Computed values

V$_3$WAl$_2$C$_2$ (space group P3m1, trigonal)
functional: TM
remark: doubtful: it includes the strain energy of another functional's geometry
enthalpy of formation: -0.46 eV per atom

Co2PdNi3 (space group C2/m), (100) surface, 8.2 Å film
functional: r²SCAN
magnetization M: 1.09 μ_B/atom

CrIr3 (space group P63/mmc)
functional: r²SCAN
density of electronic states g(E) within roughly 0.4 eV on either side of the Fermi level: 0.729 states/eV per atom
DOS spin polarization near E$_F$: 36.27 %
max. atomic spin moment m$_s$: 1.987 μ_B

TaMo$_4$S$_{10}$ (space group Cm, monoclinic)
functional: rev-vdW-DF2
density of electronic states g(E) within roughly 0.4 eV on either side of the Fermi level: 0.233 states/eV per atom

HfGe$_3$O$_8$ (space group C2/m, monoclinic)
functional: MGGAC
calculated largest energy gap near the Fermi level: 3.231 eV
calculated HOMO-LUMO gap: 3.231 eV

Ag$_2$Au$_7$Cu (space group Pm, monoclinic)
functional: r²SCAN
enthalpy of formation: -0.04 eV per atom

Na$_5$LaW$_4$O$_{16}$ (space group I4$_1$/a, tetragonal), Cd at the Na position ($\mathrm{Cd_{Na}}$) (6-fold site), on 1 of 10 sublattice sites
functional: r²SCAN
total magnetic moment per cell: 1 μ_B
max. atomic spin moment m$_s$: 0.205 μ_B

Sc$_2$Pd$_2$Sn (0001) surface (space group R$\bar{3}$m, rhombohedral), 14.7 Å thick film
functional: r²SCAN+SOC
work function: 3.02 eV

V$_3$Co (space group Pm$\bar{3}$n, cubic), Ru at the vanadium position ($\mathrm{Ru_{V}}$), on 1 of 24 sublattice sites
functional: GGA-PBEsol
density of electronic states g(E) within roughly 0.4 eV on either side of the Fermi level: 1.108 states/eV per atom

Li$_2$TlI$_3$ (space group P$\bar{4}$m2, tetragonal)
functional: HISS
C$_{33}$: 28.36 GPa
C$_{44}$: 5.30 GPa
Poisson's ratio ν$_H$ in the Hill approximation: 0.348
speed of sound (longitudinal, polycrystalline): 2.282 km/s
polycrystalline transverse sound velocity: 1.102 km/s
Debye temperature Θ$_D$ from the average sound velocity: 113.4 K

BaAuBiSe$_3$ (space group P2$_1$/m, monoclinic)
functional: GGA-PBEsol
a-axis length: 8.649 Å
lattice parameter b: 4.246 Å
lattice parameter c: 9.359 Å
ρ$_{calc}$: 7.747 g/cm^3
mean nearest-neighbor separation: 2.853 Å
conventional unit cell angle β: 103.3 deg

Bi$_4$SeS$_2$ (space group C2/m, monoclinic)
functional: r²SCAN+D3(BJ)
density of electronic states g(E) within roughly 0.4 eV on either side of the Fermi level: 0.179 states/eV per atom

Pt$_4$AgPdGe$_2$ (space group Cm, monoclinic)
functional: PET-OMAD-S (machine-learned potential)
average volume per atom: 15.2 Å³/atom

Ca$_2$Pt$_2$GaSn$_3$ (010) surface (space group Cm, monoclinic), 10.9 Å thick film
functional: HSE
calculated E$_{gap}$: 0.00 eV

Ti$_3$Fe$_5$RuGe$_3$ (space group Imm2, orthorhombic)
functional: HSE
enthalpy of formation: -0.22 eV per atom

NiFe, (110)-oriented slab, ~10 Å thick ({110} of the parent cubic lattice), outermost Fe replaced by Mn
functional: GGA-PBEsol
work function: 4.10 eV

SnTeS$_4$ (space group P2/m, monoclinic), 2D sheet, layer count 1
functional: HSE12s
EA: 4.96 eV

Y$_5$Pt$_2$Ag (space group Fmmm, orthorhombic), Ir at the Pt position ($\mathrm{Ir_{Pt}}$), on 1 of 8 sublattice sites
functional: HSE
density of electronic states g(E) within roughly 0.4 eV on either side of the Fermi level: 0.804 states/eV per atom

Ru2GeSi (space group Fm-3m)
functional: r²SCAN
enthalpy of formation: -0.41 eV per atom

ordered Ta$_{0.5}$Nb$_{2.5}$Co$_2$Cu (space group I4/mmm, tetragonal)
functional: MACE-MPA-0 (machine-learned potential)
polycrystalline transverse sound velocity: 2.177 km/s
Debye temperature Θ$_D$ from the average sound velocity: 299.6 K

Hf$_2$WCr$_3$ (space group R$\bar{3}$m, rhombohedral)
functional: HSE
density of electronic states g(E) within roughly 0.4 eV on either side of the Fermi level: 0.425 states/eV per atom
Voigt–Reuss–Hill shear modulus: 79.10 GPa
VRH Young's modulus: 211.5 GPa
C$_{11}$: 325.9 GPa
C$_{12}$: 169.3 GPa
C$_{13}$: 149.4 GPa

CaHf$_4$Zn$_5$ (110) surface (space group P4/mmm, tetragonal), 4.7 Å thick film
functional: GGA-PBEsol
work function: 3.99 eV

Fe$_2$Zr$_3$Si$_4$ (space group C2/m, monoclinic)
functional: SevenNet-0 (machine-learned potential)
lowest zone-centre optic mode frequency (negative when imaginary): 74.84 cm^-1

ordered YAgZr$_{0.5}$Ti$_{0.5}$S$_4$ (space group C2/m, monoclinic)
functional: PET-OMat-S (machine-learned potential)
polycrystalline transverse sound velocity: 2.339 km/s
Debye temperature Θ$_D$ from the average sound velocity: 274.6 K